Calculated properties

| crystal | symmetry | method | width of the hyperbolic region [eV] | average imaginary part of the interband relative permittivity (800–2500 nm) |
|---|---|---|---|---|
| Ag3Zn4 | P63/m | DFT (r2SCAN) | 0.00 | 51 |